Computed values

Sc2SiTe (R3m), on the lattice of Sc2GeTe | r²SCAN | density of states N(E) averaged over approximately EF ± 0.2 eV 0.206 states/eV per atom | average Fermi velocity 4.039 10⁵ m/s | Drude ħω_p (rms average over x, y and z) 1.984 eV | Drude ħω_p (ab-plane component) 1.763 eV | ħω_p,c 2.365 eV | ρ × λ (directional average) 60.64 10⁻¹⁶ Ω m²
CuYIn (P6₃/mmc) | OFR2 | cell volume per atom 21 Å^3/atom
ZrSnSSe₃ (P3m1), pressurized to 1 GPa | HSE06+D3 | lowest optical-branch frequency at the BZ center (negative for an imaginary mode) 22.62 cm-1
W₂CoRu₅ (I4/mmm) | PET-OMat-S (machine-learned potential) | bulk modulus B0 289 GPa
CaPb2I6 (C2/m) | MS0 (remark: doubtful: it includes the strain energy of another functional's geometry) | E_form -1.1 eV/atom
TiAl₆ (C2/m) | r²SCAN | electron-phonon coupling constant λ 0.699 | mean free path le of conduction electrons at 300 K 4.550 nm
ZrVW2 (P4/mmm) | optPBE-vdW | density of states N(E) averaged over approximately EF ± 0.2 eV 1.235 states/eV per atom | average Fermi velocity 4.054 10⁵ m/s | Drude ħω_p (rms average over x, y and z) 6.643 eV | Drude ħω_p (ab-plane component) 7.135 eV | ħω_p,c 5.530 eV | ρ × λ (directional average) 5.869 10⁻¹⁶ Ω m²
rhodium monophosphide (Cmcm) | PET-OMAD-S (machine-learned potential) | cell volume per atom 15 Å^3/atom
CsK₂Br₃ (P3̄m1) | DD-RSH-CAM | theoretical direct band gap 7.500 eV
LiSnAs (P3m1) | vdW-DF-C09 | bulk modulus B0 25 GPa
La₂GaAl₂Ge (P6̄m2), (0001) plane strained biaxially by +1% | r²SCAN | cell volume per atom 24 Å^3/atom
TaVPt₆ (Cmmm), (001) plane strained biaxially by +2.4% | HSE06 | lowest optical-branch frequency at the BZ center (negative for an imaginary mode) 42.16 cm-1
BeZn₄S₅ (I4̄m2) | HSE06 | E_form -1.0 eV/atom
HfZr₃V₄Sn₄ (Amm2) | AM05 | density of states N(E) averaged over approximately EF ± 0.4 eV 0.748 states/eV per atom
Ba₂STe (P4/mmm) | PBEsol (remark: without LO-TO splitting) | highest phonon wavenumber at q = 0 (without LO–TO splitting) 135 cm-1
Ti6In2N (P-3m1) | PET-OMat-S (machine-learned potential) | cell volume per atom 16 Å^3/atom